Calculated properties

bare Ru(0001) versus amorphous SiO2 with 4.1 OH per nm², initial uptake of tricarbonyl(trimethylenemethane)ruthenium after the inhibitor butanal (100 Pa; a full layer wherever it stays), precursor at 10 Pa | transition-state theory on r2SCAN+rVV10 (no better than guessing on published processes) (remark: this method missed its lab check on sticking probabilities; first steps on ideal surfaces, not a film's selectivity; one patch of a glass that a learned potential made; the limits are for a further step that takes 1 s or no time; the reference surface relaxed to a lower form; the slab has a lower form; this approach missed its lab check on selectivity; uptake on Ru(0001) may be too high) | lower limit of log10 of the uptake rate on Ru(0001) over that on SiO2 (250 °C): -2.6 | lower limit of log10 of the uptake rate on Ru(0001) over that on SiO2 (350 °C): -2.1 | upper limit of log10 of the uptake rate on Ru(0001) over that on SiO2 (250 °C): -1.1 | upper limit of log10 of the uptake rate on Ru(0001) over that on SiO2 (350 °C): 1.2